Computed values

Compound, Symmetry, Case, Functional, Result
NaLuPd6O8, "Pm-3, cubic", -, HSE06, calculated max. energy gap near EF 0.525 eV; calculated energy separation between the highest filled and lowest empty states 0.525 eV
Y4Ir2Pd(10-11) slab, "R-3m, rhombohedral", 12.3 Å film, r2SCAN-L, WF 2.87 eV
cubic perovskite CsMnCl3, -, "neutral H_i, 30-atom cell", r2SCAN, net μ_spin per cell 1 μB; largest local magnetic moment (spin contribution) 4.515 μB
RhAu2Bi4, "C2/m, monoclinic", -, HISS, electronic density of states near the Fermi level (within about 0.4 eV) 0.376 states/eV per atom
CuSn2GaO4, "C2/m, monoclinic", "F_O (next to 1 Ga and 3 Sn), 1 in 16", HSE06, calculated max. energy gap near EF 0.822 eV; calculated energy separation between the highest filled and lowest empty states 0.000 eV
Sc4Se3S3, C2/m, -, HSE06+D3, unit-cell parameter a 6.551 angstrom; unit-cell edge length b 3.784 angstrom; unit-cell edge length c 18.72 angstrom; volumetric mass density 3.697 g cm⁻³; average nearest-neighbor distance 2.582 angstrom; mean separation ⟨d⟩ between sulfur and its 3 closest neighbors 2.566 angstrom
Mg6Pt5Ag(0 0 1) slab, "P2/m, monoclinic", 6.8 Å film, HSE06, WF 4.30 eV
MgCd5Se6, "R3, rhombohedral", "S_Se (site 2 of 4), 1 in 12", PBEsol, substitutional energy -0.11 eV